First-principles data

Ta(NMe2)5 adsorbed on Si(100)-(2×1), with one NH2 and one H on each dimer, and every NH2 on the same side of the row, intact molecule, surface coverage 0.85 nm^-2
functional: r2SCAN+rVV10
shortest non-bonded adsorbate H to surface H distance: 2.15 Å

GeEt4 adsorbed on α-cristobalite SiO2(101) with 4.9 single silanols per nm², intact molecule, surface coverage 0.61 nm^-2
functional: r2SCAN+rVV10
shortest non-bonded adsorbate H to surface H distance: 1.97 Å

SiMe4 adsorbed on Si0.5Ge0.5(100)-(2×1), with one H on each dimer atom, coverage 0.82 per nm², intact
functional: r2SCAN+rVV10
remark: one random arrangement of the alloy
shortest non-bonded adsorbate H to surface H distance: 2.39 Å

HCOOH on C(100)-(2×1):H with one H per dimer carbon, intact molecule, surface coverage 0.99 nm^-2
functional: r2SCAN+rVV10
shortest non-bonded adsorbate H to surface H distance: 2.12 Å
largest change in C–O bond distance upon adsorption: -0.005 Å
largest change in O–H bond distance upon adsorption: 0.004 Å
largest change in C–H bond distance upon adsorption: 0.001 Å

atomic H adsorbed on AlN(10-10), with one OH on each top Al and one H on each top N, coverage 1.08 per nm²
functional: r2SCAN+rVV10
remark: the surface is metastable, as it has a lower form
shortest non-bonded adsorbate H to surface H distance: 2.33 Å

H2O/H:4H-SiC(000-1), with each top-layer C bonded to a single H, intact molecule, surface coverage 1.02 nm^-2
functional: r2SCAN+rVV10
shortest non-bonded adsorbate H to surface H distance: 2.10 Å
largest change in O–H bond distance upon adsorption: 0.003 Å

CoCp2 adsorbed on β-Si3N4(0001) with 6.0 NH2 and 6.0 NH per nm², intact molecule, surface coverage 0.67 nm^-2
functional: r2SCAN+rVV10
shortest non-bonded adsorbate H to surface H distance: 2.21 Å
largest change in Co–C bond distance upon adsorption: -0.072 Å
largest change in C-C bond length on adsorption: 0.038 Å

Ge2H6 on hydroxylated α-Al2O3(0001) with 15.3 bridging OH per nm², intact molecule, surface coverage 0.73 nm^-2
functional: r2SCAN+rVV10
shortest non-bonded adsorbate H to surface H distance: 2.03 Å
largest change in Ge–H bond distance upon adsorption: 0.005 Å
largest change in Ge-Ge bond length on adsorption: 0.003 Å